Simulation summary

Within DFT (r2SCAN), a neutral Pb vacancy (site 3 of 4) in Pb2SnS2Se (Pm) (24-atom cell, from the pure elements) is found to have a defect formation energy of 1.68 eV.

Within DFT-PBEsol, In replacing Pt (In(Pt)) in L10 CoPt (No. 123) (dopant: In, 25%) is found to have a density of states within about 0.4 eV of the Fermi level of 1.307 states/eV per atom, a spin polarisation near the Fermi level of -58.89 %, a net spin moment of the cell of 6.886 μB and a largest spin moment on one atom of 1.577 μB.